Crystal & Space group & Theory & Remark & Formation energy from the elements [eV/atom] \\
\hline
NiAlNO & P4/nmm & hybrid DFT (HSE06) & doubtful: it includes the strain energy of another functional's geometry & -1.18 \\
Fe$_3$PtNi$_3$ & I4mm & DFT-PBEsol & doubtful: it relaxed to a cell whose proportions differ from the given one's by over 8% & -0.01 \\
CuCrSnSe$_4$ & Imma & DFT-PBEsol & doubtful: it includes the strain energy of another functional's geometry & -0.37 \\
In3S4 & Fd-3m & PET-MAD-S 1.6 (machine-learned potential) & - & -0.71 \\
ordered LaGa$_{0.5}$Al$_{2.5}$ & Amm2 & rev-vdW-DF2 & doubtful: it includes the strain energy of another functional's geometry & -0.50 \\
Zr$_2$NiAsP & P6$_3$/mmc & hybrid DFT (HSE06) & doubtful: it includes the strain energy of another functional's geometry & -1.35 \\
CuPtBiS$_3$ & P2$_1$2$_1$2$_1$ & vdW-DF2 & doubtful: it includes the strain energy of another functional's geometry & -0.41 \\
ordered Sn$_{0.5}$Ge$_{0.5}$Se$_2$ & P1 & DFT (r2SCAN) & doubtful: it includes the strain energy of another functional's geometry & -0.33 \\
Ba$_2$SrAg & R3m & hybrid DFT (HSE06) & doubtful: it includes the strain energy of another functional's geometry & -0.06 \\
Zr6MnPb2 & P-62m & optB88-vdW & doubtful: it includes the strain energy of another functional's geometry & -0.20 \\
Sb$_2$GeO$_5$ & Cmc2$_1$ & MACE-MPA-0+D3(BJ) (machine-learned potential) & - & -1.63 \\
Ge4Sn3Si3C6 & Cm & DFT (r2SCAN) & - & 0.49 \\
Zr5Te4 & I4/m & SevenNet-l3i5 (machine-learned potential) & - & -0.86 \\
In$_2$Ga$_4$Te$_5$Se & Cm & DFT (LDA) & doubtful: it includes the strain energy of another functional's geometry & -0.31 \\
Pb$_4$GeTe$_5$ & I4 & vdW-DF2 & doubtful: it includes the strain energy of another functional's geometry & -0.31 \\
BaAuGe & P-6m2 & PET-OMat-S (machine-learned potential) & - & -0.66 \\